Formula & Space group & System & Method & Remark & Result \\
\hline
the reaction SiHF3* → SiHF2* + F* on Ir(211) & - & - & r2SCAN+rVV10//rev-vdW-DF2 & the same calculation in rev-vdW-DF2 missed its lab check; it probably has a faster way to split; DFT didn't follow the whole path & forward activation barrier from the adsorbed reactant 0.67 eV; energy of the activated complex relative to the reactant in the gas phase 0.27 eV \\
gaseous IrF5 & - & name: iridium pentafluoride & binary-encounter-Bethe (BEB) theory on Hartree-Fock orbitals with an ωB97M-V threshold & not checked against measurements; its ionization threshold is unsure; Hartree-Fock's electronic state may differ from DFT's & k$_{iz}$ (Maxwellian, T$_{e}$ = 2 eV) 1.1e-17 m³/s; k$_{iz}$ (Maxwellian, T$_{e}$ = 3 eV) 2e-16 m³/s; k$_{iz}$ (Maxwellian, T$_{e}$ = 5 eV) 2.8e-15 m³/s; k$_{iz}$ (Maxwellian, T$_{e}$ = 10 eV) 2.7e-14 m³/s \\
bare TiN(100) & - & reaction [C6H6N]* + Mo(C6H6)2 → [C6H6N]Mo(C6H6)* + C6H6 at a full inhibitor layer of aniline (bound by aniline → C6H6N* + ½ H2; 4.5 per nm²), 1.78 nm² cell, gas at 10 Pa & transition-state theory on rev-vdW-DF2//r2SCAN+rVV10 & not checked against measurements; a structure isn't fully relaxed; from a constrained structure, not a true saddle; the final products' energy is unknown; with estimated vibrations & common logarithm of the net per-site reaction rate in s⁻¹ at 150 °C, competition from other reactions ignored -63.6; common logarithm of the net per-site reaction rate in s⁻¹ at 250 °C, competition from other reactions ignored -51.4; common logarithm of the net per-site reaction rate in s⁻¹ at 350 °C, competition from other reactions ignored -43.1 \\
non-crystalline InGaZnO$_{4}$ formed by cooling at 270 kelvin per picosecond & - & O atom (bonded to 3 In at 2.09 to 2.23 Å), defect-free, quenched sample 4 & r2SCAN with semicore states & such values missed their lab check; a learned potential made the glass & ¹⁷O QCC (C_Q) 3.67 MHz \\
the reaction Mo(PF3)6(g) + Si2H6(g) → MoSi2(s) + 6 PF3(g) + 3 H2(g) & - & - & ωB97M-V with measured sublimation enthalpies and rev-vdW-DF2's formation energy of the solid & this method missed its lab check & enthalpy of reaction at 298 K 0.32 eV \\
aqueous process yielding P(O)(OH)$_{2}$(OGa(OH)$_{2}$(H$_{2}$O)) + AsH$_{3}$ from H$_{3}$PO$_{4}$ + Ga(OH)$_{2}$(AsH$_{2}$)(H$_{2}$O) & - & undissociated molecules at 1 mol/L in pure water, no explicit solvent & r2SCAN-D4/SMD//B3LYP-D4 & checked against only a few measurements & free-energy change ΔG from reactants to products at 25 °C -40.7 kJ/mol \\
hydroxylated bixbyite In$_{2}$O$_{3}$(111) surface with a bridging OH density of 3.4 nm⁻² & - & reaction O-H* + SiMe3(NMe2) → O-SiMe3* + HNMe2 (first ligand exchange), 1.78 nm² cell & HSE06-D3(BJ)//r2SCAN+rVV10 & not checked against measurements & precursor-state adsorption energy before reaction (negative = bound) -1.06 eV; reaction energy from separated reactants to separated products -0.37 eV; energy change from the separated reactants to the separated products, at the energetically preferred site found -1.17 eV; reaction energy from separated reactants to adsorbed products, before desorption -0.95 eV; desorption energy of the volatile product 0.58 eV \\
wurtzite BeO & P63mc & interstitial H next to interstitial H, in its lowest form at each charge & hybrid DFT (HSE06) & not checked against measurements & minimum principal component of the elastic dipole tensor for q = 0 (positive = expansive) 9.3 eV; intermediate eigenvalue of the elastic dipole tensor in charge state 0 (positive for lattice expansion) 9.3 eV; largest principal value of the elastic dipole tensor in charge state 0 (positive for lattice expansion) 9.6 eV \\